interstitial O near the Al₂O₃/Ga-terminated GaAs(001) interface, 1.0 Å into the amorphous Al2O3 from interface 2, the lower cation-terminated (001) face of GaAs against Al2O3, bonded to 1 Al + 2 Ga at charge +2, bonded to 1 Al + 2 Ga at charge -2
functional: HISS
remark: one site in one model; includes a wider rearrangement of the stack; the defect moves or rebonds away from this site; not converged with the cell's size; the same calculation in HSE06 missed its lab check
transition level above valence band of GaAs (0/-2): 1.21 eV

interstitial H near the interface of HfO2 on Ga-terminated GaAs(001), 2.5 Å into the GaAs from interface 2, the lower cation-terminated (001) face of GaAs against HfO2, bonded to 1 As at charge +1, bonded to 1 Ga at charge -1
functional: HISS
remark: one site in one model; a metastable level in HSE06; its depth differs with its charge; the same calculation in HSE06 missed its lab check
transition level above valence band of GaAs (0/-1): 1.01 eV

As vacancy near the interface of Al₀.₂₅Ga₀.₇₅As strained in-plane to the GaAs(001) lattice, 7.8 angstroms inside the Al₀.₂₅Ga₀.₇₅As from interface 2, at a site with 1 Al and 3 Ga bonds
functional: HSE06 hybrid DFT
remark: one site in one model; one charge is only metastable; this method missed its lab check
transition level above valence band of GaAs (+3/+1): -0.15 eV
transition level below conduction band of GaAs (+3/+1): 1.40 eV
transition level above valence band of Al0.25Ga0.75As (+3/+1): -0.01 eV
transition level below conduction band of Al0.25Ga0.75As (+3/+1): 1.58 eV
transition level above valence band of GaAs (+2/+1): -0.31 eV
transition level below conduction band of GaAs (+2/+1): 1.56 eV

As vacancy near the interface of In₀.₅Ga₀.₅P strained in-plane to the GaAs(001) lattice, distance from interface 1 into GaAs = 7.7 Å, 4 bonds to Ga
functional: r2SCAN meta-GGA
remark: one site in one model; a metastable level in HSE06; the same calculation in HSE06 missed its lab check
transition level above valence band of GaAs (+1/0): 0.48 eV
transition level above valence band of GaAs (0/-1): 0.43 eV